Calculated properties

| crystal | system | functional | remark | result |
|---|---|---|---|---|
| Be on the Al site at the 180° domain boundary on the (11-20) plane in wurtzite AlN | armchair inversion domain boundary, defect charge state -1, one defect per 107 Å² of wall area, wall kept planar as it moves | r2SCAN on r2SCAN+rVV10 geometries | not checked against measurements | barrier to domain-wall motion in the defect-free reference, same wall area 2.048 eV |
| dual cation-doped m-Hf0.5Zr0.5O2 (P21/c) with Y on 3.12% and Gd on 3.12% of cation sites and charge-compensating vacancies on 1.56% of O sites | fully relaxed Hf15Zr15YGdO63 supercell, one special quasi-random structure | DFT (PBEsol) | not checked against measurements; 4f levels left out | theoretical band gap (counting any defect levels) 3.71 eV |
| polar o-ZrO2 co-doped with cation-site Al (3.12%) and anion-site F (1.56%) | stress-free, one Zr31AlO63F SQS, homogeneous ferroelectric reversal, oxygen shifting across the cation planes via the Pbcm phase | DFT (PBEsol) | the same calculation in r2SCAN+rVV10 missed its lab check; real films switch at far lower fields | E_c,int from the path's maximum slope, forward direction 12.5 MV/cm; E_c,int from the path's maximum slope, backward direction 12.5 MV/cm |
| SiHCl(a) → SiCl(a) + H(a) on the Mo(321) facet | - | RPBE//rev-vdW-DF2 | not checked against measurements | ΔE of reaction with adsorbates at infinite separation -0.56 eV |